Computed values

- Ba₂Pd (I4₁/amd, No. 141): r2SCAN density of states at the Fermi energy 0.60 per eV per atom
- C₁₂H₁₈O₂S (C2, No. 5): r2SCAN+rVV10 shifted to the HSE06 gap long-wavelength index of refraction 1.68, electronic part of the relative permittivity (εel) 2.82, refractive index at 589 nm 1.71, birefringence Δn at long wavelengths 0.159, double refraction for 589 nm light 0.180, Abbe number 33
- Ba₂ZnIn₄Al₃ (P-4m2, No. 115): r2SCAN nearest-neighbour In–Al distance 2.76 angstrom, nearest-neighbour Zn–In distance 2.80 angstrom, nearest-neighbour Ba–In distance 3.63 angstrom
- La₂Au₂Sb (P4/mbm, No. 127): r2SCAN+rVV10 unscreened Drude ħω_p 3.49 eV, unscreened plasma energy (minimum over polarisation directions) 3.41 eV, ħω of the lowest plasmon 12.65 eV, plasmonic figure of merit −ε′/ε″ at 633 nm 0.26, αs (opaque sample) 44 %, visible transmittance T_vis at a film thickness of 10 nm 30 %
- Sr3Mn2PuO9 (P-3m1): r2SCAN+U electron occupation of the 3d subshell per manganese atom 4.8, occupied Mn 3d band center relative to the valence band maximum -4.53 eV, electron occupation of the 6d subshell per plutonium atom 1.6, occupied Pu 6d band center relative to the valence band maximum -3.97 eV, electron occupation of the 5f subshell per plutonium atom 4.8, occupied Pu 5f band center relative to the valence band maximum -1.76 eV
- HfFePt2 (P4/mmm): r2SCAN Bader partial charge averaged over Hf sites 1.82 e, Bader partial charge averaged over Fe sites 0.32 e, Bader partial charge averaged over Pt sites -1.07 e
- cubic Cu₂O(SeO₃): r2SCAN electron effective mass for density of states calculations 18 m₀, effective density of states in the conduction band at room temperature 2e+21 cm^-3, energy separation to the next conduction band of the same spin 0.00 eV, E_CBM(opposite spin) − E_CBM 0.06 eV, effective mass of holes 15 m₀, hole DOS effective mass 13 m₀
- VWCrMn (F-43m, No. 216): r2SCAN G-modulus 131 GPa, E 321 GPa, Poisson's ratio ν 0.23, density ρ 11 g cm⁻³, bulk modulus of elasticity 195 GPa, A^U 0.28
- SrCaBiCmO₆ (P-1, No. 2): r2SCAN absolute value of the nuclear quadrupole coupling constant of calcium 3.58 MHz, Ca NQR frequency ν_NQR (highest line) 0.757 MHz
- Mg₂Pd₆Au (P4₂/mnm, No. 136): r2SCAN ⟨ε2^inter⟩ (800–2500 nm) 45
- NaNbOBr₄ (C2, No. 5): r2SCAN+rVV10 electron effective mass m* 1.50 m₀
- C₁₂H₁₁Br₂NO₄ (P-1, No. 2): r2SCAN+rVV10 cell volume per atom 11 Å³ per atom